Within r2SCAN+rVV10, La₆P₅ (space group C2/m, No. 12) is found to have a Bader volume averaged over La sites of 25.9 Å^3 and a Bader volume averaged over P sites of 33.1 Å^3. Within r2SCAN, V5W2Mo4 (space group C2/m) is found to have a Fermi-level DOS including spin-orbit effects of 0.71 per eV per atom. Within r2SCAN, AgAuCa₂ (space group Amm2, No. 38) is found to have a Fermi-level DOS including spin-orbit effects of 0.63 per eV per atom. Within r2SCAN, Pd₂Sn₃Y₃ (space group Cmcm, No. 63) is found to have an electronic density of states at the Fermi level N(EF) of 0.31 per eV per atom.